gas-phase dissociation Si(iPr)F2 → SiF2 + iPr; CCSD(T)//ωB97X-D3(BJ) (remark: not checked against measurements); BDE at 0 K: 1.47 eV
HNMe2 adsorbed on Si(100)-(2×1), with one H on each dimer atom, molecular adsorption, coverage 0.85 nm⁻²; CCSD(T)-corrected RPA+rSE//r2SCAN+rVV10 (remark: not checked against measurements); electronic adsorption energy ΔE_ads, exothermic negative: -0.31 eV
the gas-phase dissociation ClNO → NO + Cl; r2SCAN-D4//ωB97X-D3(BJ) (remark: not checked against measurements); BDE at 0 K: 1.90 eV
free-standing ZrO2 slab (parent phase: non-polar orthorhombic Pbcn, orientation: (001), cation layers: 6), Miller indices referred to a 5.0 × 5.6 × 5.2 Å cell, 2 H2O adsorbed per 28 Å² surface cell on each side; one-shot HSE06 on r2SCAN+rVV10 orbitals and geometries (remark: not checked against measurements; the Pbcn crystal isn't quite a minimum; it may have no barrier to the lower form; sensitive to the arrangement of H; only metastable; the k-mesh can miss a band edge); electron affinity measured from the bulk EC to the mean of the two surface vacuum levels: 1.38 eV
OH-terminated amorphous Al2O3 (7.2 OH nm⁻²), tris(dimethylamino)(methyl)silane adsorbed, slab cell with a surface area of 1.11 nm²; transition-state theory on r2SCAN+rVV10 (remark: not checked against measurements; one patch of a glass that a learned potential made; the slab has a lower form); Arrhenius activation energy of molecular desorption at 250 °C: 1.02 eV; log10 of the attempt frequency for molecular desorption in s⁻¹ at 250 °C: 21.5; log10 of the molecular desorption rate constant in s⁻¹ at 150 °C: 9.4; log10 of the molecular desorption rate constant in s⁻¹ at 250 °C: 11.7
α-quartz silica in #154, Al on the Si site next to F on the O site (Al_Si–F_O), charge -1, spin 1/2, about C1 symmetry, nucleus: F with 1 Al at 1.76 Å, part of the defect, 2.08 Å from the atom with the most spin; HSE06 (remark: this charge is never the stable one; in a test radical the isotropic part was over 25% off the all-electron value); isotropic ¹⁹F hyperfine coupling constant: 965 MHz; axial component b of the fluorine-19 hyperfine interaction (A∥ = a_iso + 2b): 213 MHz
reaction Mo(PhEt)2* + O* → Mo(cyclo[C(CHCH3)CHCHCHCHCH])(PhEt)* + OH* on Mo(321), PhEt: ethylbenzene; r2SCAN+rVV10//rev-vdW-DF2 (remark: the same calculation in rev-vdW-DF2 missed its lab check; the barrier may be too low, as DFT didn't follow the whole path); Ea relative to separately adsorbed reactants: 1.45 eV
a-InGaZnO (In:Ga:Zn = 1:1:4), O atom (of a hydroxyl; neighbours Zn at 2.01 Å (which has 4 O), Zn at 2.02 Å (4 O), Zn at 2.17 Å (4 O); H at 0.974 Å; 0.97 Å from the defect) at an O vacancy holding two H (charge +2; as one H on metal and a hydroxyl; the missing O was bonded to 1 Ga and 2 Zn; nearest metals Ga at 1.8 Å, Zn at 1.9 Å, Zn at 2.9 Å, Ga at 3.3 Å and Zn at 3.4 Å); r2SCAN ΔSCF (remark: a learned potential made the glass; without the cell's charged background, about 0.2 eV higher per unit of positive charge); EB(O 1s) − ⟨EB(O 1s, defect-free film)⟩: 1.75 eV
H atom adsorbed on the surface of a freestanding 1T-ZrS2 monolayer; dielectric-dependent range-separated hybrid r2SCAN (remark: depends on the cell's size; the same atoms are lower as another defect; such values missed their lab check); ε(0/-) − Ev: 2.48 eV; Ec − ε(0/-): 0.38 eV; ε(0/-1) vs. vacuum: -5.03 eV
gas-phase reaction Mg(dmae)2 → Mg(dmae) + dmae, dmae: 2-dimethylaminoethoxo; r2SCAN-D4//PBE0-D3(BJ) (remark: not checked against measurements); ΔH_diss(298 K) of the bond: 441.1 kJ/mol
Cr(001)/P4mm-BaTiO3(001)/Cr(001) junction in short circuit, 17 cation planes thick, ending in BaO, bcc Cr strained to fit the film, abrupt single-domain model, polarity named as it started; spin-polarized r2SCAN+rVV10 on geometries relaxed without spin (remark: the same calculation in HSE06 missed its lab check; the film lost most of its polarization as it relaxed; carriers spilled into the film in r2SCAN+rVV10, so barriers and fields reflect a pinned band edge, not the interface; rough, as the potential in the film isn't linear); n-type SBH (polarization away from the interface): -0.45 eV; electron barrier Φe at the interface with positive bound polarization charge: -0.43 eV; Φp (P pointing away from the interface): 2.60 eV; hole barrier height for polarization directed toward the interface: 2.58 eV
unsupported (10-10) nanosheet of 4 cation layers taken from the wurtzite polymorph of GaN (P6_3mc), clean surface; one-shot HSE06 on r2SCAN+rVV10 orbitals and geometries (remark: this method missed its lab check; the k-mesh can miss a band edge); ionization energy from the bulk VBM averaged over both surfaces: 6.64 eV
parallel bilayer of boron phosphide on MoS2 in AbA Bc stacking, stacking sequence read from the bottom up, capital letters denote anions, lattice-matched by strain; optB86b-vdW (remark: not checked against measurements); theoretical band gap: 0.83 eV
F atom transfer from adsorbed SiF3I to the Si-terminated Mo3Si(110) surface, leaving SiF2I*; harmonic transition-state theory on optB88-vdW//rev-vdW-DF2 (remark: the same calculation in rev-vdW-DF2 missed its lab check on barriers; DFT didn't follow the whole path); log10 kf(200 °C) in s⁻¹: 3.5; log10 kf(300 °C) in s⁻¹: 5.0; log10 kf(400 °C) in s⁻¹: 6.0; common logarithm of the rate constant of the back reaction in s⁻¹ per site, at 300 °C and unit coverages: -3.3; log₁₀ of the surface reaction probability per collision from the gas phase at 300 °C: -6.7
polar orthorhombic (Pca21) ZrO2 with Se on 1.56% of the anion sites, fully relaxed Zr32O63Se supercell; LDA (remark: not checked against measurements); ⟨ε∞⟩: 5.68
potassium in #63, lattice parameters a < b < c; r2SCAN + Boltzmann transport with electron-phonon scattering (remark: this method missed its lab check on Hall coefficients for a constant mean free path; in the main functional it relaxed into a higher symmetry); ordinary low-field Hall coefficient RH for B ∥ a at 295 K (negative for electrons): -4.80 ×10⁻¹⁰ m³/C; initial slope dρ_H/dB of the ordinary Hall resistivity for B ∥ b at 295 K (negative if electron-like): -4.80 ×10⁻¹⁰ m³/C; weak-field ordinary Hall constant at 295 K for a c-axis field (positive if hole-like): -4.80 ×10⁻¹⁰ m³/C; directionally averaged low-field Hall coefficient R0 at T = 295 K: -4.80 ×10⁻¹⁰ m³/C; lattice-scattering-limited Hall mobility at 295 K based on averages over directions: 150 cm² V⁻¹ s⁻¹
formation of ZrCl3 and CH3Cl from ZrCl4 and CH3 via gas-phase abstraction; ωB97X-D3(BJ); entropy change of the reaction at 298 K and 1 bar: 17.8 J/(mol K); zero-point energy correction to the reaction enthalpy: 17.4 kJ/mol
a-InGaZnO (In:Ga:Zn = 2:1:1), O atom (bonded to 2 In and 1 Ga; to 2 In, 1 Ga and 1 Zn without the defect; 3.08 Å from the defect) at interstitial H (charge -1; as a hydroxyl; nearest metals Ga at 2.4 Å, In at 2.7 Å, In at 2.9 Å, Zn at 2.9 Å and In at 3.1 Å); r2SCAN (remark: not checked against measurements; a learned potential made the glass; the structure isn't a minimum in HSE06; it may ionize in a larger cell; metals trap two of the electrons, and in HSE06 such forms are almost never as stable as charge +1; includes a lasting rearrangement of the glass; without the cell's charged background, about 0.2 eV higher per unit of positive charge; with the core hole its sign may differ); initial-state chemical shift of the O 1s binding energy from its mean in the defect-free film: -0.45 eV; O 1s BE shift (initial state only, same atom, defective minus pristine): -0.66 eV
copper in #225, B-C interstitial pair, periodic simulation cell of 108 sites; RPBE on rescaled r2SCAN geometries (remark: not checked against measurements; the lone B has another site of nearly the same energy; only an order of magnitude, with no vibrational entropy); common logarithm of the equilibrium pair formation constant at 100 °C (pairs over the product of unbound solutes, each normalised per host atom, at infinite dilution): 5.5; common logarithm of the equilibrium pair formation constant at 400 °C (pairs over the product of unbound solutes, each normalised per host atom, at infinite dilution): 3.6
BPSG with an atomic ratio B:P:Si = 3:2:14 (modeled as Si28B6P4O75), reaction B-O + H2 → B-H + H-O of one molecule with one B-O bond, 3 typical bonds, averaged; PBE0-D3(BJ) on r2SCAN+rVV10 geometries (remark: barely checked against measurements; the glass is a bond-switching model; probably about 0.2 eV too low, to judge by coupled cluster on molecules; at some sites the attacked bond doesn't fully break); transition-state energy relative to the gas-phase molecule and pristine glass: 2.08 eV; energy barrier relative to the most stable pre-reaction complex at the bond: 2.19 eV
carbon in #227, substitutional N (N_C), most stable geometry for each charge state; DD-r2SCAN; lowest eigenvalue of the elastic dipole tensor in charge state -1, with the Fermi level at the VBM (positive for lattice expansion): -4.7 eV; elastic dipole P_mid (intermediate eigenvalue, positive for outward expansion of the crystal), charge -1, EF = VBM: -4.7 eV; most positive principal value of the elastic dipole tensor for charge state -1, Fermi level pinned at the VBM (positive for an expansive defect): 30.4 eV
bromellite (beryllium oxide), In on the Be site (In_Be), q = +1, defect density 1×10²⁰ cm⁻³, RTA at 300 K, without phonon-carrier scattering; PBEsol (partly with r2SCAN force constants) + T-matrix and Boltzmann transport (remark: the same calculation in r2SCAN missed its lab check on dopants that give free carriers; the defect's scattering is probably a little low; from a small supercell, whose images affect the defect strongly); vibrational frequency below which modes carry 50% of the phonon heat flux: 10 THz; phonon mean free path ℓ at which the normalised accumulated κ is 50%: 41 nm
amorphous Si3N4 surface with 4.3 NH2 nm⁻² and 4.3 NH nm⁻², reaction N-H* + MoCl5 → N-MoCl4* + HCl, 1.16 nm² supercell, gas pressure 10 Pa; transition-state theory on HSE06-D3(BJ)//r2SCAN+rVV10 (remark: r2SCAN+rVV10 missed its lab check on sticking probabilities; includes a surface proton's move; its edge-sharing tetrahedra may be unusually reactive; one patch of a glass that a learned potential made; the slab has a lower form); Arrhenius activation energy for reaction from the adsorbed state (250 °C): 1.51 eV; log10[k(250 °C)/s⁻¹] for the adsorbed precursor state reacting: -2.2
amorphous CaMgSi2O6, reaction Ca-O + H2O → Ca-OH + H-O of one molecule with one Ca-O bond, at one 2.45 Å bond picked for a low transition state and for a low product, with the attacked Ca bonded to 5 O, and the leaving O to 1 Si, 1 Mg and 1 Ca at angles of 98° and 137° to the bond; PBE0-D3(BJ) on r2SCAN+rVV10 geometries (remark: barely checked against measurements; a learned potential made the glass; other bonds change too; probably about 0.2 eV too low, to judge by coupled cluster on molecules; the search is unsure in glasses with a metal); transition-state energy relative to the gas-phase molecule and pristine glass: -0.47 eV; energy barrier relative to the most stable pre-reaction complex at the bond: 0.31 eV